Calculated properties

| Crystal | Space group | System | Theory | Remark | Result |
|---|---|---|---|---|---|
| (101̄0) face of GaN with all outermost Ga singly NH₂-terminated and all outermost N singly H-terminated | - | reaction N-Ga(NMe2)2* + NH3 → N-Ga(NH2)(NMe2)* + HNMe2 (co-reactant's ligand exchange; following N-H* + Ga(NMe2)3 → N-Ga(NMe2)2* + HNMe2; the grafted Ga is bonded to one NH and one NH2 of the surface), in-plane supercell area of 0.99 nm² | r²SCAN+rVV10 | - | ZPE(TS) − ZPE(adsorbed reactants) -0.12 eV; zero-point energy correction to the transition-state energy relative to the separated reactants -0.03 eV; ZPE correction to E_ads (before reaction) 0.09 eV; ΔZPE (separated reactants → separated products) 0.09 eV |
| vacuum-separated Hf₀.₅Zr₀.₅O₂ (1̄11) slab containing 6 cation layers and constructed from the monoclinic structure (space group P21/c) | - | plane-by-plane Hf–Zr alternation, no passivation, Lu_Hf ×2 and V_O ×1 per 44 Å², dopants in the outermost cation plane | r²SCAN+rVV10 | not checked against measurements | effective coordination number averaged over Lu sites 5.35; average bond length d_avg at the Lu site 2.201 Å; mean Lu Bader charge 2.12 e; minimum distance between lutetium atoms 3.45 Å; smallest separation between lutetium and a vacant oxygen site 2.18 Å; mean Δ(bond vector) far from dopants 0.00 Å |
| near-interface Si_Hf in an a-HfO₂/a-In₃GaZn₂O₈ stack | - | 2.5 Å deep in the a-HfO₂ layer measured from interface 1, bonded to 8 O | HSE06 | one site in one model; the glass itself may hold the carrier; involves a charge at which the stack's own anions bond to each other; not converged with the cell's size; this method missed its lab check | Fermi level above the amorphous In₃GaZn₂O₈ VBM at which charge states +4 and +2 have equal formation energy 0.27 eV; trap depth below the conduction band of amorphous In₃GaZn₂O₈, +4/+2 transition 1.99 eV; Fermi level above the amorphous HfO₂ VBM at which charge states +4 and +2 have equal formation energy 0.71 eV; trap depth below the conduction band of amorphous HfO₂, +4/+2 transition 4.84 eV |
| solid-state MnSn(CO)₅Cl₃ | - | molecular crystal in the P21/c structure, primitive cell of 8 formula units | r²SCAN-D4//rev-vdW-DF2 | the same calculation in rev-vdW-DF2 missed its lab check on differences between like compounds; melting and decomposition are ignored; this method overstates metal-organics' vapor pressures, on average over tenfold; a very soft mode may overstate the entropy and pressure | vapour pressure at 25 °C expressed as log₁₀(p/Pa) 0.0; vapour pressure at 75 °C expressed as log₁₀(p/Pa) 2.4; vapour pressure at 125 °C expressed as log₁₀(p/Pa) 4.1; sublimation temperature T_sub at a vapour pressure of 1 mmHg 342 K |
| monoclinic ZrO2 | P21/c | La on Zr's site next to Si on Zr's site, charge 0, spin 1/2, about C1 symmetry, nucleus: Zr with 7 O at 2.03 to 2.24 Å, 2.22 Å from the atom with the most spin | r²SCAN on HSE06 geometries | a lower, rearranged state exists; the isotropic part lacks core polarization; in a test radical the isotropic part was over 25% off the all-electron value | Zr-91 spin-dipolar hyperfine constant A_dip (A∥ = A_iso + 2A_dip) 0.50 MHz |
| ferroelectric orthorhombic HfO₂ | - | Sc–Si complex (ScHf–SiHf), global-minimum configuration found for each charge state | r2SCAN | not checked against measurements | relaxation volume (charge state -1, electron reservoir at the VBM) -1.8 Å³; defect relaxation volume in charge state -1 at EF = E_CBM -3.5 Å³; biaxial strain coefficient of the formation energy ((001) plane, tensile strain positive) in charge state -1, Fermi energy at the valence-band maximum 58 meV/%; formation energy strain slope, uniaxial tension ∥ [100], q = -1, EF − E_VBM = 0 27 meV/% |
| alpha-Al₂O₃ | R3̄c, no. 167 | Zn–H complex (Zn_Al–Hᵢ), spin-polarized, total moment 0 μB at charge state 0 and 1 μB at charge state -1, not the lowest-energy structure but a metastable one at charge state -1 | HSE06 | one charge is never the lowest (negative U) | offset ΔQ of the potential energy curve minima for charge states 0 and -1 2.71 amu^½ Å; maximum displacement of any atom between the q = 0 and q = -1 geometries 1.07 Å |
| N1 Zr1 | Fm3̄m, no. 225 | (110)[11̄0] shear superimposed on a constant hydrostatic tensile stress of 2 GPa, other stress components relaxed, stress and strain relative to the hydrostatic state | r2SCAN | - | lowest phonon frequency on a small supercell's q-grid at shear strain γ = 10.5% (zone-center acoustic modes omitted, negative for an unstable mode) 2.17 THz |
| Ti adatom on freestanding monolayer 2H-WS₂ under 2% biaxial tensile strain | - | - | HSE06 | - | most positive stable charge state 2 e; lowest stable charge state 0.00 e |
| clean Ir(111) | - | N atom (in C2CoNO3; bonded to O and Co, and to Ir of the surface) of reacted Co(CO)3(NO) (split into C2CoNO3 (on Ir) and CO (on Ir)), coverage 0.98 × 10¹⁴ cm⁻² | r²SCAN ΔSCF on r²SCAN+rVV10 geometries | its lab check passed, but had no case like this; other products may be lower | N 1s binding energy (referenced to the Fermi level, calibrated to one measured line) 400.24 eV |
| an extra S atom in amorphous TiN | - | in one cell, at the highest saddle of the easiest endless path, with nearby atoms Ti 2.22, Ti 2.25, Ti 2.32, Ti 2.39, Ti 2.47 Å away, without zero-point energy | r2SCAN | not checked against measurements; a site's energy may be too low, if the glass itself settled; a most stable site has a host atom moved to another place, and a lower one may have been missed; an unconverged hop may be higher; for H in metallic glasses such barriers are mostly above the measured ones; a learned potential made the glass | activation energy for diffusion 4.37 eV |
| single Zr dopant replacing a host atom 1.8 Å under the Cu(100) surface | - | - | r²SCAN+rVV10 on rescaled rev-vdW-DF2 geometries | the same calculation in rev-vdW-DF2 missed its lab check on pure metals | E_sub (Zr replacing Cu, solid Zr and Cu as references) 0.37 eV; E_seg (vs. equivalent site 5.4 Å deep, negative when this site is preferred) -0.15 eV |